Computed values

Compound & Symmetry & Functional & Formation energy from the elements [eV per atom] \\
\hline
CsZnI3 & Cmc21 & HSE06 hybrid DFT & -1.2 \\
Sc4C2SbAs & P-6m2 & DFT (PBEsol) & -0.9 \\